{"formula": "wurtzite CdSe", "case": "[1-100], [0001] shear strain component = +1.12%", "xc": "r2SCAN", "remark": "without LO-TO splitting", "highest-frequency Γ mode without LO–TO splitting [cm-1]": 184}